First-principles data

With r2SCAN meta-GGA, we obtain for Cr8Mn3CuS16 (R3m) a volume dependence of the magnetic moment, ∂ln m/∂ln V of 0.34 and a bulk modulus of 91.9 GPa. With r2SCAN meta-GGA, we obtain for Zr2MnRu5B2 (P4/mbm) a maximum ρλ over the transport axes of 21.5 ×10⁻¹⁶ Ω m² and a spin polarisation of the current of -20 %.